Ta2CoIrGe2 (tantalum cobalt iridium germanide) (Cmm2)
functional: HSE06
theoretical bandgap: 0.00 eV